DFT results

r²SCAN gives a Zn atom (bonded to 4 O; 3.35 Å from the defect) at interstitial H (charge -1; as a hydroxyl; nearest metals Ga at 2.4 Å, Zn at 2.5 Å, Zn at 2.6 Å, In at 2.7 Å and In at 2.8 Å) in a-InGaZnO4 (cooling rate 3 K/ps) (remark: not checked against measurements; a learned potential made the glass; metals trap two of the electrons, and in HSE06 such forms are almost never as stable as charge +1; includes a lasting rearrangement of the glass; without the cell's charged background, about 0.2 eV higher per unit of positive charge; with the core hole its sign may differ) a ΔEB(Zn 1s, initial state) with respect to the pristine-film Zn average of 0.31 eV and a Zn 1s BE shift (initial state only, same atom, defective minus pristine) of 0.05 eV.
HSE06-D3(BJ)//r2SCAN+rVV10 predicts that tricarbonyl(trimethylenemethane)ruthenium adsorbed on a full inhibitor layer of butanoic acid (bound by nPrCOOH + OH* → C4H7O2* + H2O; 0.7 per nm²) on methylated amorphous SiO2 with 2.8 Si-CH3/nm² and 1.4 OH/nm² (model of SiOCH) (supercell area of 1.45 nm²) (remark: not checked against measurements; one patch of a glass that a learned potential made; the slab may have a lower form) has an adsorption energy of the intact molecule, negative when bound of -0.63 eV.